Simulation summary

DFT (r2SCAN) gives Sr<sub>8</sub>Be<sub>2</sub>GeSi<sub>5</sub>B<sub>4</sub>O<sub>28</sub> (P1) a formation energy from the elements of -3.05 eV atom⁻¹.
DFT (r2SCAN) predicts that CaDyTiNbO<sub>4</sub>N<sub>2</sub> (Pc) has a formation energy from the elements of -2.79 eV atom⁻¹.
DFT (r2SCAN) gives Ba2BiCdO6 (I4/m) a formation energy from the elements of -1.84 eV atom⁻¹.
r2SCAN+rVV10 predicts that BeNH (P-3m1) has a formation energy from the elements of -0.81 eV atom⁻¹.
DFT (r2SCAN) predicts that Ge<sub>3</sub>SiO<sub>8</sub> (P3<sub>2</sub>21) has a formation energy from the elements of -2.07 eV atom⁻¹.
DFT (r2SCAN) predicts that Au<sub>4</sub>Cd<sub>3</sub>Zn (P-3m1) has a formation energy from the elements of -0.20 eV atom⁻¹.
DFT (r2SCAN) predicts that MgAl<sub>2</sub>GeAs<sub>4</sub> (I-4) has a formation energy from the elements of -0.47 eV atom⁻¹.
DFT (r2SCAN) gives YBiAl2S6 (Pmn21) a formation energy from the elements of -1.27 eV atom⁻¹.